We ran PBE on gamma-MoC and found that its (ρλ)_c is 19.29 10⁻¹⁶ Ω m².
We ran PBEsol on trigonal ScTi2Ru3 [P-3m1] and found that its (ρλ)_c is 11.98 10⁻¹⁶ Ω m² and its ΔH_mix relative to ScRu (Pm-3m) and TiRu (Pm-3m) is -11.74 meV per atom.
We ran PBEsol on Co2RuAl3 [P-3m1] and found that its (ρλ)_c is 14.99 10⁻¹⁶ Ω m² and its ΔH_mix relative to RuAl (Pm-3m) and CoAl (Pm-3m) is -13.15 meV per atom.
We ran PBEsol on hexagonal Be [P6_3/mmc] and found that its (ρλ)_c is 24.44 10⁻¹⁶ Ω m².
When AlB2-type ScB2 is calculated with PBE, the (ρλ)_c is 11.22 10⁻¹⁶ Ω m².
We ran PBEsol on L10 AgPd [P4/mmm] and found that its (ρλ)_c is 11.67 10⁻¹⁶ Ω m² and its mixing energy relative to Ag and Pd in the Fm-3m structure is -32.43 meV per atom.
We ran PBEsol on Ru3Ti2Al [P-3m1] and found that its (ρλ)_c is 11.43 10⁻¹⁶ Ω m² and its ΔH_mix relative to RuAl (Pm-3m) and RuTi (Pm-3m) is -57.95 meV per atom.
When tetragonal ordered Sr0.5Ca0.5 [P4/mmm] is calculated with PBEsol+D3(BJ), the (ρλ)_c is 32.36 10⁻¹⁶ Ω m² and the mixing energy relative to Ca and Sr in the Fm-3m structure is 15.93 meV per atom.
We ran PBEsol on hexagonal Mg5Zn [P-62m] and found that its (ρλ)_c is 9.603 10⁻¹⁶ Ω m² and its mixing energy relative to Zn and Mg in the P63/mmc structure is 0.297 meV per atom.
When γ-TiAl [P4/mmm] is calculated with PBEsol, the (ρλ)_c is 10.57 10⁻¹⁶ Ω m².
When IrPt [P4/mmm] is calculated with r2SCAN, the (ρλ)_c is 3.541 10⁻¹⁶ Ω m².
We ran PBE on tetragonal ordered Al0.5In0.5 [P4/mmm] and found that its (ρλ)_c is 5.233 10⁻¹⁶ Ω m².
We ran PBE on rutile-type IrO2 and found that its (ρλ)_c is 16.04 10⁻¹⁶ Ω m².
When L10 AgAu [P4/mmm] is calculated with PBE, the (ρλ)_c is 10.29 10⁻¹⁶ Ω m² and the mixing energy relative to Au and Ag in the Fm-3m structure is -61.48 meV per atom.
We ran PBEsol on AlCu [P4/mmm] and found that its (ρλ)_c is 6.515 10⁻¹⁶ Ω m².
We ran PBE on rhombohedral Mo [R-3m] and found that its (ρλ)_c is 6.100 10⁻¹⁶ Ω m².
We ran LDA on tetragonal CaAg [P4/mmm] and found that its (ρλ)_c is 9.414 10⁻¹⁶ Ω m².
When tetragonal IrPd [P4/mmm] is calculated with LDA, the (ρλ)_c is 4.866 10⁻¹⁶ Ω m².
We ran PBEsol on rhombohedral Be5Cd [R32] and found that its (ρλ)_c is 30.87 10⁻¹⁶ Ω m².
When hexagonal close-packed Ti is calculated with PBE, the (ρλ)_c is 10.07 10⁻¹⁶ Ω m².
When Sr2CaHg3 [P-3m1] is calculated with PBEsol, the (ρλ)_c is 13.99 10⁻¹⁶ Ω m² and the ΔH_mix relative to SrHg (Pm-3m) and CaHg (Pm-3m) is 12.25 meV per atom.
When tetragonal TcNi [P4/mmm] is calculated with PBE, the (ρλ)_c is 4.767 10⁻¹⁶ Ω m².
We ran PBE on tetragonal CaLa [P4/mmm] and found that its (ρλ)_c is 18.49 10⁻¹⁶ Ω m².
When tetragonal AlAg [P4/mmm] is calculated with PBEsol, the (ρλ)_c is 8.318 10⁻¹⁶ Ω m² and the mixing energy relative to Al and Ag in the Fm-3m structure is -38.00 meV per atom.
We ran r2SCAN on tetragonal RhPt [P4/mmm] and found that its (ρλ)_c is 3.232 10⁻¹⁶ Ω m².
When AlB2-type HfB2 [P6/mmm] is calculated with PBEsol, the (ρλ)_c is 22.92 10⁻¹⁶ Ω m².
We ran PBEsol on tetragonal CaPb [P4/mmm] and found that its (ρλ)_c is 31.98 10⁻¹⁶ Ω m².
When rhombohedral ScRu [R-3m] is calculated with PBE, the (ρλ)_c is 6.331 10⁻¹⁶ Ω m².